DFT results

1. interstitial H in amorphous Sn-Zn oxide (Sn:Zn = 1:1), 155-atom sample no. 3, Fermi level at the conduction band minimum, against ½H2: HISS (remark: a learned potential made the glass; the activation energy is too high, to judge by measurements on In-Ga-Zn oxides) E_f + Em (lowest formation energy, long-range migration barrier), q = +1 0.48 eV
2. beta-Si3N4 in P63/m, B on Si's site next to Hf on Si's site, charge 0, spin 1/2, about Cs symmetry, nucleus: N with 1 B at 1.59 Å, 1 Si at 1.76 Å and 1 Hf at 2.04 Å, with the most spin: r²SCAN on HSE06 geometries quadrupolar coupling constant CQ for nitrogen-14 3.94 MHz, spin density integrated over the atom's Voronoi cell 0.646 electrons